{"formula": "InGaZnO4 (amorphous, low density, 5.53 g/cm³)", "case": "O atom (neighbours Ga at 1.83 Å (which has 4 O), Zn at 2.05 Å (5 O), Zn at 2.20 Å (5 O), In at 2.27 Å (6 O); 3.55 Å from the defect) at an O vacancy (charge +2; the missing O was bonded to 1 In, 2 Ga and 1 Zn; nearest metals In at 2.4 Å, Ga at 2.5 Å, Zn at 2.5 Å, Ga at 2.7 Å and Ga at 3.3 Å)", "xc": "HSE06 ΔSCF on r²SCAN geometries", "remark": "not checked against measurements; a learned potential made the glass; without the cell's charged background, about 0.2 eV higher per unit of positive charge", "O 1s BE shift vs. mean O BE of the defect-free film [eV]": 0.08}